Calculated properties

* ZrTaSi in Pnma: DFT-PBEsol magnetization M 0.00 μB/atom
* Ag1 Pd6 Ta1 in P4/mmm: DFT-r2SCAN shear modulus 68 GPa, Young's modulus of elasticity 182 GPa